DFT results

[r2SCAN meta-GGA] Au5GeBi2 (Cm): real dielectric function ε_1(633 nm) = -8.1, imaginary part of the relative permittivity at 633 nm = 30
[r2SCAN meta-GGA] NiRh2 (P4/nmm): real dielectric function ε_1(633 nm) = -30, imaginary part of the relative permittivity at 633 nm = 29
[r²SCAN+rVV10] Au4GeBi5 (C2/m): real dielectric function ε_1(633 nm) = -19, imaginary part of the relative permittivity at 633 nm = 22
[r2SCAN meta-GGA] ScZnGa4 (Immm): real dielectric function ε_1(633 nm) = -11, imaginary part of the relative permittivity at 633 nm = 32